DFT results

## Li2CoCuO4 [I-4m2]
PBEsol results
density of states within about 0.2 eV of the Fermi level: 0.620 states/eV per atom
spin polarisation near the Fermi level: -44.68 %

## SrScCuS3 [Cmcm], using the SrLuCuS3 cell parameters
PBEsol results
mean distance to the nearest neighbour: 2.468 Å
mean distance from the Sc site to its 6 nearest neighbours: 2.630 Å